ScGaAl2O6 (P-3m1), (10-10) surface, 5.4 Å film by DFT (PBEsol) → specific surface energy 1.09 J/m²
Mg₃In (P6₃/mmc, #194), neutral indium-on-magnesium antisite defect (In_Mg), 24 atoms per supercell by OFR2 → density of states N(E) averaged over approximately E_F ± 0.4 eV 0.414 states/eV per atom
ZrPtSi2 (Cmcm), (001) surface, 9.8 Å film by HISS → work function 4.56 eV
HfSe3 (P21/m), Rh substituting for Hf, 1 in 8 by HSE06+D3(BJ) (remark: doubtful: it includes the strain energy of another functional's geometry) → substitution energy 5.03 eV